Formula & System & Method & Remark & Result \\
\hline
amorphous indium gallium zinc oxide with an atomic ratio of In:Ga:Zn = 1:4:1 & O atom (bonded to 1 In and 2 Ga at 1.81 to 2.10 Å), sample 3, generated by quenching, no defect introduced & HSE06 on r2SCAN geometries & such values missed their lab check; a learned potential made the glass; the sign means little, as η is near 1 & electric quadrupole coupling constant C_Q of the O-17 nucleus 3.58 MHz \\
amorphous indium gallium zinc oxide with an atomic ratio of In:Ga:Zn = 2:3:1 & O atom (bonded to 3 Ga; 3.87 Å from the defect) at interstitial H (charge -1; as a hydroxyl; nearest metals Ga at 2.3 Å, Zn at 2.5 Å, Zn at 2.8 Å, Ga at 2.9 Å and In at 2.9 Å) & r²SCAN & such values missed their lab check; a learned potential made the glass; it may ionize in a larger cell; metals trap two of the electrons, and in HSE06 such forms are almost never as stable as charge +1 & electric quadrupole coupling constant C_Q of the O-17 nucleus 5.94 MHz; asymmetry η_Q of the quadrupole coupling tensor 0.29 \\
non-crystalline In-Ga oxide of metal composition In:Ga = 2:1 & O atom (bonded to 3 In and 1 Ga; 3.56 Å from the defect) at two interstitial H from a split H2 (charge 0; as one H on metal and a hydroxyl; the metals nearest to either H are In at 1.8 Å, Ga at 2.6 Å, In at 2.7 Å, In at 2.7 Å and In at 2.8 Å) & HSE06 on r2SCAN geometries & such values missed their lab check; a learned potential made the glass; the sign means little, as η is near 1 & electric quadrupole coupling constant C_Q of the O-17 nucleus -1.55 MHz \\
amorphous In-Ga-Zn oxide (In:Ga:Zn = 2:1:3) & O atom (bonded to 1 In, 1 Ga and 1 Zn; 2.93 Å from the defect) at an O vacancy holding two H (charge 0; as two H on metals; the missing O was bonded to 2 In and 2 Zn; nearest metals In at 2.2 Å, In at 2.2 Å, Zn at 2.4 Å, Zn at 3.1 Å and Zn at 3.1 Å) & LAK on r2SCAN geometries & such values missed their lab check; a learned potential made the glass & electric quadrupole coupling constant C_Q of the O-17 nucleus 4.59 MHz \\
non-crystalline In-Ga oxide of metal composition In:Ga = 1:5 & O atom (bonded to 3 Ga at 1.88 to 1.91 Å), sample 3, generated by quenching, no defect introduced & r²SCAN & such values missed their lab check; a learned potential made the glass & electric quadrupole coupling constant C_Q of the O-17 nucleus 7.50 MHz; asymmetry η_Q of the quadrupole coupling tensor 0.17 \\
non-crystalline Ga-Zn oxide of metal composition Ga:Zn = 1:1 & O atom (bonded to 1 Ga and 3 Zn; 3.75 Å from the defect) at interstitial H (charge -1; as a hydroxyl; nearest metals Zn at 2.4 Å, Ga at 2.4 Å, Zn at 2.4 Å, Zn at 2.6 Å and Ga at 3.2 Å) & r²SCAN & such values missed their lab check; a learned potential made the glass; metals trap two of the electrons; includes a lasting rearrangement of the glass; the sign means little, as η is near 1 & electric quadrupole coupling constant C_Q of the O-17 nucleus 1.72 MHz; asymmetry η_Q of the quadrupole coupling tensor 0.92 \\
Ga₂O₃ in the amorphous phase & O atom (bonded to 3 Ga; 3.00 Å from the defect) at an O vacancy (charge 0; the missing O was bonded to 3 Ga; nearest metals Ga at 1.4 Å, Ga at 1.6 Å, Ga at 2.3 Å, Ga at 3.1 Å and Ga at 3.6 Å) & LAK on r2SCAN geometries & such values missed their lab check; a learned potential made the glass & electric quadrupole coupling constant C_Q of the O-17 nucleus 4.55 MHz \\
amorphous In-Ga-Zn oxide (In:Ga:Zn = 3:2:1) & O atom (bonded to 2 In and 1 Ga; 3.20 Å from the defect) at an O vacancy (charge +2; the missing O was bonded to 4 In; nearest metals In at 2.3 Å, In at 2.4 Å, In at 2.6 Å, In at 2.7 Å and Ga at 3.3 Å) & HSE06 on r2SCAN geometries & such values missed their lab check; a learned potential made the glass; the structure isn't a minimum in HSE06 & electric quadrupole coupling constant C_Q of the O-17 nucleus 5.89 MHz \\
non-crystalline In-Ga oxide of metal composition In:Ga = 1:2 & O atom (bonded to 1 In and 2 Ga; 3.57 Å from the defect) at interstitial H (charge +1; as a hydroxyl; nearest metals Ga at 2.4 Å, Ga at 2.5 Å, In at 2.5 Å, Ga at 2.6 Å and In at 2.8 Å) & r²SCAN & such values missed their lab check; a learned potential made the glass & electric quadrupole coupling constant C_Q of the O-17 nucleus 5.46 MHz; asymmetry η_Q of the quadrupole coupling tensor 0.22 \\
non-crystalline Ga-Zn oxide of metal composition Ga:Zn = 2:1 & O atom (bonded to 3 Ga and 1 Zn; to 2 Ga and 1 Zn without the defect; 2.60 Å from the defect) at interstitial H (charge -1; as H on metal; nearest metals Zn at 1.7 Å, Ga at 1.7 Å, Ga at 3.2 Å, Ga at 3.3 Å and Ga at 3.4 Å) & r²SCAN & such values missed their lab check; a learned potential made the glass; usually not the lowest form at this charge; includes a lasting rearrangement of the glass & electric quadrupole coupling constant C_Q of the O-17 nucleus -4.12 MHz; asymmetry η_Q of the quadrupole coupling tensor 0.80 \\
amorphous Ga-Zn oxide (Ga:Zn = 5:1) & O atom (bonded to 3 Ga; 3.59 Å from the defect) at an O vacancy holding two H (charge 0; as two H on metals; the missing O was bonded to 3 Ga; nearest metals Ga at 1.7 Å, Ga at 1.9 Å, Ga at 2.0 Å, Ga at 3.2 Å and Zn at 3.2 Å) & LAK on r2SCAN geometries & such values missed their lab check; a learned potential made the glass; includes a lasting rearrangement of the glass & electric quadrupole coupling constant C_Q of the O-17 nucleus 5.20 MHz \\
amorphous indium gallium zinc oxide with an atomic ratio of In:Ga:Zn = 2:1:2 & O atom (bonded to 1 In, 2 Ga and 1 Zn; 2.82 Å from the defect) at an O vacancy (charge 0; the missing O was bonded to 2 In and 1 Zn; nearest metals In at 1.9 Å, Zn at 2.3 Å, Zn at 2.6 Å, In at 2.7 Å and Zn at 3.2 Å) & LAK on r2SCAN geometries & such values missed their lab check; a learned potential made the glass; it may ionize in a larger cell & electric quadrupole coupling constant C_Q of the O-17 nucleus 2.07 MHz \\
amorphous In-Ga-Zn oxide (In:Ga:Zn = 5:1:3) & O atom (bonded to 1 In, 1 Ga and 1 Zn; 3.56 Å from the defect) at an O vacancy (charge +2; the missing O was bonded to 2 In and 1 Ga; nearest metals In at 1.4 Å, In at 2.5 Å, Zn at 2.9 Å, Ga at 3.0 Å and Zn at 3.3 Å) & HSE06 on r2SCAN geometries & such values missed their lab check; a learned potential made the glass; includes a lasting rearrangement of the glass & electric quadrupole coupling constant C_Q of the O-17 nucleus 5.27 MHz \\
non-crystalline In-Zn oxide of metal composition In:Zn = 1:2 & O atom (bonded to 1 In and 3 Zn at 2.03 to 2.17 Å), sample 5, generated by quenching, no defect introduced & HSE06 on r2SCAN geometries & such values missed their lab check; a learned potential made the glass; the sign means little, as η is near 1 & electric quadrupole coupling constant C_Q of the O-17 nucleus 3.42 MHz \\
amorphous indium gallium zinc oxide with an atomic ratio of In:Ga:Zn = 3:1:1 & O atom (bonded to 2 In and 1 Ga; 3.65 Å from the defect) at interstitial H (charge -1; as H on metal; nearest metals Zn at 1.6 Å, In at 1.9 Å, In at 3.0 Å, In at 3.4 Å and In at 3.5 Å) & HSE06 on r2SCAN geometries & such values missed their lab check; a learned potential made the glass; usually not the lowest form at this charge & electric quadrupole coupling constant C_Q of the O-17 nucleus 4.24 MHz \\
In₂O₃ in the amorphous phase & O atom (bonded to 4 In; 3.42 Å from the defect) at interstitial H (charge -1; as a hydroxyl; nearest metals In at 2.5 Å, In at 2.7 Å, In at 2.9 Å, In at 2.9 Å and In at 3.1 Å) & HSE06 on r2SCAN geometries & such values missed their lab check; a learned potential made the glass; the structure isn't a minimum in HSE06; it may ionize in a larger cell; metals trap two of the electrons, and in HSE06 such forms are almost never as stable as charge +1 & electric quadrupole coupling constant C_Q of the O-17 nucleus 2.02 MHz \\
InGaZnO₄ in the amorphous phase & O atom (bonded to 2 In and 2 Ga; to 2 In and 1 Ga without the defect; 2.93 Å from the defect) at an O vacancy with one H 2.6 Å away (charge -1; as H on metal; the missing O was bonded to 1 In, 1 Ga and 1 Zn; the metals nearest to the vacant site are In at 1.5 Å, Ga at 1.6 Å, Ga at 2.6 Å, Ga at 3.5 Å and Ga at 3.6 Å) & r²SCAN & such values missed their lab check; a learned potential made the glass; the structure isn't a minimum in HSE06; metals trap two of the electrons, and in HSE06 such forms are almost never as stable as charge +1 & electric quadrupole coupling constant C_Q of the O-17 nucleus 3.22 MHz; asymmetry η_Q of the quadrupole coupling tensor 0.09 \\
non-crystalline In-Ga oxide of metal composition In:Ga = 3:1 & O atom (bonded to 1 In and 3 Ga; 3.37 Å from the defect) at an O vacancy holding one H (charge +1; as H on metal; the missing O was bonded to 3 In and 1 Ga; nearest metals In at 2.0 Å, In at 2.1 Å, Ga at 2.1 Å, In at 2.7 Å and Ga at 3.7 Å) & LAK on r2SCAN geometries & such values missed their lab check; a learned potential made the glass & electric quadrupole coupling constant C_Q of the O-17 nucleus 2.98 MHz \\
non-crystalline In-Zn oxide of metal composition In:Zn = 1:3 & O atom (bonded to 2 In and 1 Zn; 2.75 Å from the defect) at interstitial H (charge -1; as H on metal; nearest metals Zn at 1.6 Å, In at 1.9 Å, Zn at 2.7 Å, Zn at 3.0 Å and Zn at 3.1 Å) & LAK on r2SCAN geometries & such values missed their lab check; a learned potential made the glass; usually not the lowest form at this charge & electric quadrupole coupling constant C_Q of the O-17 nucleus 4.46 MHz \\
amorphous indium gallium zinc oxide with an atomic ratio of In:Ga:Zn = 1:3:6 & O atom (bonded to 4 Zn; 3.86 Å from the defect) at an O vacancy holding one H (charge -1; as H on metal; the missing O was bonded to 1 Ga and 3 Zn; nearest metals Zn at 1.5 Å, Ga at 1.7 Å, Zn at 2.0 Å, Zn at 2.3 Å and Ga at 3.4 Å) & LAK on r2SCAN geometries & such values missed their lab check; a learned potential made the glass; metals trap two of the electrons, and in HSE06 such forms are almost never as stable as charge +1 & electric quadrupole coupling constant C_Q of the O-17 nucleus 4.08 MHz \\